First-principles data

Crystal  Space group  System  Theory  Remark  Result
Ag2KAsO4  I222, orthorhombic  -  MACE-MPA-0 (machine-learned potential)  -  G_Hill 17.87 GPa; isotropic Young's modulus in the Voigt–Reuss–Hill (VRH) scheme 47.60 GPa; VRH Poisson's ratio 0.332; longitudinal wave speed c_L in a polycrystal 3.784 km/s; polycrystalline transverse sound velocity 1.898 km/s; elastic Debye temperature θ_D 249.1 K
HgSn2Pb3Te6  C2/m, monoclinic  -  PET-MAD-S 1.6 (machine-learned potential)  -  G_Hill 17.55 GPa; isotropic Young's modulus in the Voigt–Reuss–Hill (VRH) scheme 45.80 GPa; VRH Poisson's ratio 0.305; longitudinal wave speed c_L in a polycrystal 2.867 km/s; polycrystalline transverse sound velocity 1.518 km/s; elastic Debye temperature θ_D 157.2 K
Co3NiB2  Fmm2, orthorhombic  -  PET-OMat-S (machine-learned potential)  -  G_Hill 111.9 GPa; isotropic Young's modulus in the Voigt–Reuss–Hill (VRH) scheme 293.7 GPa; VRH Poisson's ratio 0.312; longitudinal wave speed c_L in a polycrystal 7.061 km/s; polycrystalline transverse sound velocity 3.691 km/s; elastic Debye temperature θ_D 598.6 K
CoMoW  P3m1, trigonal  -  EAM (force field)  -  G_Hill 45.30 GPa; isotropic Young's modulus in the Voigt–Reuss–Hill (VRH) scheme 123.0 GPa; elastic modulus C11 221.6 GPa; elastic modulus C12 108.1 GPa; elastic modulus C13 92.34 GPa; elastic modulus C33 266.2 GPa
Fe5InS8  C2/m, monoclinic  -  MACE-MPA-0 (machine-learned potential)  -  G_Hill 30.81 GPa; isotropic Young's modulus in the Voigt–Reuss–Hill (VRH) scheme 79.20 GPa; VRH Poisson's ratio 0.285; longitudinal wave speed c_L in a polycrystal 4.555 km/s; polycrystalline transverse sound velocity 2.496 km/s; elastic Debye temperature θ_D 331.6 K
PbCu2BeS4  I-42m, tetragonal  -  SevenNet-0 (machine-learned potential)  -  G_Hill 18.64 GPa; isotropic Young's modulus in the Voigt–Reuss–Hill (VRH) scheme 51.68 GPa; elastic modulus C11 99.17 GPa; elastic modulus C12 70.94 GPa; elastic modulus C13 66.88 GPa; elastic modulus C33 81.96 GPa
MoTi4  R-3m, rhombohedral  -  EAM (force field)  -  G_Hill 47.38 GPa; isotropic Young's modulus in the Voigt–Reuss–Hill (VRH) scheme 126.3 GPa; elastic modulus C11 219.8 GPa; elastic modulus C12 93.80 GPa; elastic modulus C13 67.93 GPa; elastic modulus C33 233.5 GPa
Ba3GeO  Pm-3m, cubic  with the lattice vectors of Ba3SnO  r2SCAN meta-GGA  -  G_Hill 24.18 GPa; isotropic Young's modulus in the Voigt–Reuss–Hill (VRH) scheme 58.46 GPa; elastic modulus C11 66.14 GPa; elastic modulus C12 17.13 GPa; elastic modulus C44 23.96 GPa; VRH Poisson's ratio 0.209
TiCr2Ga5  I4/mmm  -  PET-OMat-S (machine-learned potential)  not the ground state  G_Hill 52.64 GPa; isotropic Young's modulus in the Voigt–Reuss–Hill (VRH) scheme 125.8 GPa; elastic modulus C11 116.0 GPa; elastic modulus C12 19.88 GPa; elastic modulus C13 53.65 GPa; elastic modulus C33 156.6 GPa
Hg2Mg2Se3Te  R3m, rhombohedral  -  PET-OMat-S (machine-learned potential)  -  G_Hill 14.77 GPa; isotropic Young's modulus in the Voigt–Reuss–Hill (VRH) scheme 39.49 GPa; VRH Poisson's ratio 0.337; longitudinal wave speed c_L in a polycrystal 3.279 km/s; polycrystalline transverse sound velocity 1.628 km/s; elastic Debye temperature θ_D 174.4 K
GeTe2 (germanium ditelluride)  Pa-3, cubic  -  r2SCAN meta-GGA  -  G_Hill 9.11 GPa; isotropic Young's modulus in the Voigt–Reuss–Hill (VRH) scheme 25.25 GPa; elastic modulus C11 50.58 GPa; elastic modulus C12 30.11 GPa; elastic modulus C44 8.43 GPa; VRH Poisson's ratio 0.386
Ag3AsO3  R3c, rhombohedral  -  MACE-MPA-0 (machine-learned potential)  -  G_Hill 14.80 GPa; isotropic Young's modulus in the Voigt–Reuss–Hill (VRH) scheme 40.48 GPa; elastic modulus C11 58.20 GPa; elastic modulus C12 33.39 GPa; elastic modulus C13 51.23 GPa; elastic modulus C33 122.2 GPa
Al6Co  R-3m, rhombohedral  -  PET-OMat-S (machine-learned potential)  -  G_Hill 32.18 GPa; isotropic Young's modulus in the Voigt–Reuss–Hill (VRH) scheme 86.35 GPa; elastic modulus C11 138.7 GPa; elastic modulus C12 69.81 GPa; elastic modulus C13 65.05 GPa; elastic modulus C33 140.3 GPa
Sr2ZrHfO6  C2/m  -  r2SCAN meta-GGA  -  G_Hill 86.83 GPa; isotropic Young's modulus in the Voigt–Reuss–Hill (VRH) scheme 221.5 GPa; VRH Poisson's ratio 0.275; longitudinal wave speed c_L in a polycrystal 6.560 km/s; polycrystalline transverse sound velocity 3.653 km/s
AlZn4Zr5  P4/mmm, tetragonal  -  PET-MAD-S 1.6 (machine-learned potential)  -  G_Hill 33.38 GPa; isotropic Young's modulus in the Voigt–Reuss–Hill (VRH) scheme 90.63 GPa; elastic modulus C11 134.4 GPa; elastic modulus C12 87.29 GPa; elastic modulus C13 97.20 GPa; elastic modulus C33 122.9 GPa
TlSbTe2 (thallium antimony telluride)  R3m, rhombohedral  -  r2SCAN meta-GGA  -  G_Hill 15.56 GPa; isotropic Young's modulus in the Voigt–Reuss–Hill (VRH) scheme 39.73 GPa; elastic modulus C11 52.16 GPa; elastic modulus C12 19.64 GPa; elastic modulus C13 19.18 GPa
ordered NaBr0.5I0.5  P4/mmm, tetragonal  -  GGA-PBEsol  -  G_Hill 10.56 GPa; isotropic Young's modulus in the Voigt–Reuss–Hill (VRH) scheme 26.84 GPa; ΔE (vs. Imma phase) 5.86 meV/atom; VRH Poisson's ratio 0.272; longitudinal wave speed c_L in a polycrystal 3.077 km/s
Li6H2ClF3  Cm, monoclinic  -  SevenNet-0 (machine-learned potential)  doubtful: it relaxed to a cell whose proportions differ from the given one's by over 8%  G_Hill 23.37 GPa; isotropic Young's modulus in the Voigt–Reuss–Hill (VRH) scheme 59.73 GPa; VRH Poisson's ratio 0.278; longitudinal wave speed c_L in a polycrystal 6.432 km/s; polycrystalline transverse sound velocity 3.567 km/s; elastic Debye temperature θ_D 544.5 K
Ba3La3InO9  R3  -  SevenNet-l3i5 (machine-learned potential)  -  G_Hill 26.07 GPa; isotropic Young's modulus in the Voigt–Reuss–Hill (VRH) scheme 71.24 GPa; elastic modulus C11 138.0 GPa; elastic modulus C12 71.36 GPa; elastic modulus C13 51.66 GPa; elastic modulus C33 173.8 GPa
GaV3C  Cmcm, orthorhombic  -  PET-MAD-S 1.6 (machine-learned potential)  -  G_Hill 67.48 GPa; isotropic Young's modulus in the Voigt–Reuss–Hill (VRH) scheme 178.0 GPa; VRH Poisson's ratio 0.319; longitudinal wave speed c_L in a polycrystal 6.250 km/s; polycrystalline transverse sound velocity 3.225 km/s; elastic Debye temperature θ_D 469.5 K
HgLiRbTe2  I-4m2, tetragonal  with the lattice vectors of CsLiHgTe2  DFT-LDA  -  G_Hill 9.64 GPa; isotropic Young's modulus in the Voigt–Reuss–Hill (VRH) scheme 24.80 GPa; elastic modulus C11 47.00 GPa; elastic modulus C12 5.06 GPa; elastic modulus C13 10.39 GPa
Fe5PtPdNi  Amm2  -  EAM (force field)  -  G_Hill 43.79 GPa; isotropic Young's modulus in the Voigt–Reuss–Hill (VRH) scheme 119.6 GPa; VRH Poisson's ratio 0.366; longitudinal wave speed c_L in a polycrystal 4.360 km/s; polycrystalline transverse sound velocity 2.005 km/s; elastic Debye temperature θ_D 292.3 K
InKPo  P21/m, monoclinic  -  PET-MAD-S 1.6 (machine-learned potential)  -  G_Hill 10.17 GPa; isotropic Young's modulus in the Voigt–Reuss–Hill (VRH) scheme 26.05 GPa; VRH Poisson's ratio 0.281; longitudinal wave speed c_L in a polycrystal 2.541 km/s; polycrystalline transverse sound velocity 1.401 km/s; elastic Debye temperature θ_D 137.3 K
InAu4Y  Cmmm, orthorhombic  -  PET-OMat-S (machine-learned potential)  -  G_Hill 24.45 GPa; isotropic Young's modulus in the Voigt–Reuss–Hill (VRH) scheme 67.83 GPa; VRH Poisson's ratio 0.387; longitudinal wave speed c_L in a polycrystal 3.216 km/s; polycrystalline transverse sound velocity 1.381 km/s; elastic Debye temperature θ_D 167.3 K
AlOs4  I4/m, tetragonal  -  PET-OMat-S (machine-learned potential)  -  G_Hill 92.34 GPa; isotropic Young's modulus in the Voigt–Reuss–Hill (VRH) scheme 250.0 GPa; elastic modulus C11 388.1 GPa; elastic modulus C12 246.2 GPa; elastic modulus C13 215.6 GPa; elastic modulus C33 431.1 GPa
CuPtO2  P2/m, monoclinic  -  GGA-PBEsol  -  G_Hill 39.25 GPa; isotropic Young's modulus in the Voigt–Reuss–Hill (VRH) scheme 109.1 GPa; VRH Poisson's ratio 0.390; longitudinal wave speed c_L in a polycrystal 4.618 km/s; polycrystalline transverse sound velocity 1.959 km/s; elastic Debye temperature θ_D 289.6 K
Sn2CaS3  I4/mmm, tetragonal  -  GGA-PBEsol  -  G_Hill 33.29 GPa; isotropic Young's modulus in the Voigt–Reuss–Hill (VRH) scheme 84.39 GPa; elastic modulus C11 106.7 GPa; elastic modulus C12 58.11 GPa; elastic modulus C13 17.06 GPa; elastic modulus C33 146.3 GPa
Rh3Mn2Ge  P63/mmc, hexagonal  -  PET-OMat-S (machine-learned potential)  not the ground state  G_Hill 53.58 GPa; isotropic Young's modulus in the Voigt–Reuss–Hill (VRH) scheme 144.0 GPa; elastic modulus C11 243.6 GPa; elastic modulus C12 101.6 GPa; elastic modulus C13 100.8 GPa; elastic modulus C33 292.5 GPa
Sb4Se3  R-3m  -  r2SCAN+D3(BJ)  -  G_Hill 21.45 GPa; isotropic Young's modulus in the Voigt–Reuss–Hill (VRH) scheme 53.72 GPa; elastic modulus C11 91.27 GPa; elastic modulus C12 27.76 GPa; elastic modulus C13 25.60 GPa; elastic modulus C33 31.81 GPa
PbZrMg2O6  R3, rhombohedral  with the lattice vectors of Mg2ZrSnO6  GGA-PBEsol  -  G_Hill 76.65 GPa; isotropic Young's modulus in the Voigt–Reuss–Hill (VRH) scheme 198.9 GPa; elastic modulus C11 288.2 GPa; elastic modulus C12 139.7 GPa; elastic modulus C13 104.1 GPa
Co5PtNi2  I4/mmm  -  PET-OMat-S (machine-learned potential)  -  G_Hill 95.84 GPa; isotropic Young's modulus in the Voigt–Reuss–Hill (VRH) scheme 237.0 GPa; elastic modulus C11 229.9 GPa; elastic modulus C12 124.0 GPa; elastic modulus C13 106.5 GPa; elastic modulus C33 218.4 GPa
Ni7V  I4/mmm, tetragonal  -  SevenNet-l3i5 (machine-learned potential)  -  G_Hill 71.45 GPa; isotropic Young's modulus in the Voigt–Reuss–Hill (VRH) scheme 192.2 GPa; elastic modulus C11 269.6 GPa; elastic modulus C12 170.2 GPa; elastic modulus C13 179.3 GPa; elastic modulus C33 261.3 GPa